Simulation summary

1. amorphous InGaZnO4 (cooled at 3 K/ps), Ga atom (bonded to 4 O; to 5 O without the defect; 2.33 Å from the defect) at an O vacancy (charge +2; the missing O was bonded to 2 Ga and 2 Zn; nearest metals Ga at 2.1 Å, Zn at 2.2 Å, Zn at 2.3 Å, Ga at 2.3 Å and In at 3.4 Å): LAK on r2SCAN geometries (remark: such values missed their lab check; a learned potential made the glass) quadrupole coupling C_Q of ⁷¹Ga 19.4 MHz